At the DFT-LDA level, FeCo2Ni in I-4m2, tetragonal (under biaxial strain of -0.8% in the (001) plane) shows a mL (most magnetic element) of 0.053 μB, a strain energy of 1.191 meV per atom and an average in-plane stress (tensile positive) of -2.335 GPa.
At the TPSS level, LaTa2Ge2 in I4/mmm, tetragonal (remark: doubtful: it includes the strain energy of another functional's geometry) shows an enthalpy of formation of -0.55 eV per atom.
At the r2SCAN meta-GGA level, titanite-type CaGe2O5 in C2/c, monoclinic shows a shortest Ca nearest-neighbour distance of 2.295 Å and a maximum first-shell bond length around calcium of 2.510 Å.
At the AK13 level, FeTlO3 in R-3, rhombohedral shows a magnetization M of 0.00 μB/atom.
At the r2SCAN meta-GGA level, Sr2Y4Au4ZnAgIn6 in Imm2, orthorhombic (lattice parameters set to Ca2Y4Au4ZnAgIn6 values) shows an average nearest-neighbour interatomic distance of 2.909 Å and an average Sr-site bond length (11 nearest neighbors) of 3.247 Å.
According to PET-OMat-S (machine-learned potential), Mn2Al5Ga in Pbam (remark: not the ground state) has a Hill shear modulus of 50.17 GPa, a Hill-averaged Young's modulus of 129.6 GPa, a polycrystalline Poisson's ratio ν (Hill average) of 0.292, a polycrystalline P-wave velocity of 6.160 km s⁻¹, a transverse acoustic velocity vT in polycrystalline form of 3.341 km s⁻¹ and a Debye temperature ΘD from the average sound velocity of 454.9 K.
According to HSE12s, manganese(II) hexafluorotitanate in P-1, triclinic (under biaxial strain of -3% in the (010) plane) (remark: doubtful) has an electron effective mass of 6.90 m_0.
At the MACE-MPA-0 (machine-learned potential) level, Sc3Au2Ag in P4/mmm, tetragonal shows an elastic modulus C44 of 45.88 GPa, a polycrystalline Poisson's ratio ν (Hill average) of 0.295, a polycrystalline P-wave velocity of 3.825 km s⁻¹, a transverse acoustic velocity vT in polycrystalline form of 2.064 km s⁻¹ and a Debye temperature ΘD from the average sound velocity of 252.5 K.
According to DFT-LDA, zirconium disilicide in P6222, hexagonal has a calculated E_gap of 0.00 eV. Measurements on ZrSi2 (phase not stated) find a band gap of 0 eV (metallic, no gap).
At the r2SCAN meta-GGA level, MgScRhPt in P-42m shows a mean atomic volume of 16.0 Å3/atom.
At the GGA-PBEsol level, Ir3Sn4 in C2/m, monoclinic (-1.2% uniaxial strain parallel to [100]) shows a maximum first-shell bond length around tin of 3.010 Å and a mean lateral strain ε_lat of 0.367 %.
At the GGA-PBEsol level, NiAs-type titanium(II) sulfide (remark: without LO-TO splitting) shows a highest Γ-point phonon frequency of 362 1/cm.
According to GW (G0W0@HSE06), germanium carbide in P63/mmc, hexagonal (-3.6% uniaxial strain parallel to [0001]) has a calculated smallest valence-to-conduction band gap at the same k-point of 0.883 eV.
At the PET-OMAD-S (machine-learned potential) level, Pb3ZnSe4 in R-3m shows a Hill shear modulus of 13.91 GPa, a Hill-averaged Young's modulus of 38.38 GPa, an elastic modulus C11 of 60.29 GPa, an elastic modulus C12 of 48.85 GPa, an elastic modulus C13 of 43.63 GPa and an elastic modulus C33 of 89.02 GPa.
According to MACE-MPA-0 (machine-learned potential), ordered Ba0.5Ca0.5SnO3 in P4/mmm, tetragonal has a lowest zone-centre optic mode frequency (negative when imaginary) of -126.6 1/cm.
At the MACE-MPA-0 (machine-learned potential) level, ZrNbGaC in P3m1, trigonal shows an enthalpy of formation of -0.66 eV per atom.
According to rMS-RPBEl, Ag4Ge in P4/nbm, tetragonal (remark: doubtful) has a near-Fermi-level density of states (DOS, window half-width ≈ 0.2 eV) of 0.319 states/eV per atom.
At the HSE06 hybrid DFT level, YLu2NbO7 in Cmcm, orthorhombic (lattice parameters set to LaLu2NbO7 values) shows a calculated E_gap of 4.24 eV.
At the HISS+SOC level, C4H5IN2O in P-1, triclinic (biaxially strained by -4.5% in the (010) plane, cell otherwise fixed) shows a calculated E_gap of 5.15 eV.
According to DFT-LDA, C5FeO5 in C2/c, monoclinic (pressure: 6 GPa) has an electron effective mass of 4.05 m_0.
According to SOGGA, Nb5Cr4 in I4/mmm, tetragonal (remark: doubtful: it includes the strain energy of another functional's geometry) has an enthalpy of formation of 0.09 eV per atom.
At the r2SCAN meta-GGA level, AgAu3Ge in C2/c, monoclinic shows a near-Fermi-level density of states (DOS, window half-width ≈ 0.2 eV) of 0.272 states/eV per atom.
At the PET-OMAD-S (machine-learned potential) level, Sn2C7Si in Cm, monoclinic (remark: without LO-TO splitting) shows a highest Γ-point phonon frequency of 1053 1/cm.
At the PET-OMat-S (machine-learned potential) level, Ti4O5 in I4/m, tetragonal (under biaxial strain of +2% in the (100) plane) shows a mean atomic volume of 10.5 Å3/atom.
According to optB88-vdW, MgPd2Ag in Fm-3m, cubic has an enthalpy of formation of -0.47 eV per atom.
According to GGA-PBEsol, brookite titania (strained +2.25% in shear between [010] and [001]) has an electron effective mass of 1.53 m_0. Experimentally, unstrained TiO2 (anatase, I41/amd) has an electron mass of 1 m_e (approximate).
At the r2SCAN+D3(BJ)-ATM level, Ca2Sb2O7 in P21 (remark: without LO-TO splitting) shows a highest Γ-point phonon frequency of 799 1/cm.
According to rVV10, indium(III) nitride in F-43m, cubic (strained +6.75% in shear between [110] and [001]) has a calculated E_gap of 0.00 eV. When unstrained InN (zincblende, F-43m) is measured, the band gap is 0.61 eV (direct).
At the PET-OMAD-S (machine-learned potential) level, Ti6Y2N in P-3m1 shows an elastic modulus C11 of 61.90 GPa, an elastic modulus C12 of 91.74 GPa, an elastic modulus C13 of 48.58 GPa, an elastic modulus C33 of 154.3 GPa and an elastic modulus C44 of 33.45 GPa.
At the r2SCAN meta-GGA level, stannite Cu2ZnSiS4 in I-42m (-1.6% biaxial strain in the (110) plane) shows an ε⊥ (normal to the (110) plane) of 1.301 %.
According to r2SCAN meta-GGA, tetragonal TlInTe2 in I4/mcm (-2% biaxial strain in the (100) plane) has a calculated smallest valence-to-conduction band gap at the same k-point of 0.983 eV.
According to MACE-MPA-0 (machine-learned potential), ordered Mg0.2Cd0.4Zn0.4O in I-4m2, tetragonal has an enthalpy of formation of -1.62 eV per atom.